Simulation summary

Compound  Space group  System  Functional  (100) surface energy (lowest-energy termination) [J/m²]
SiO2  I4/mmm  face: (1 0 0)  DFT (r2SCAN)  1.09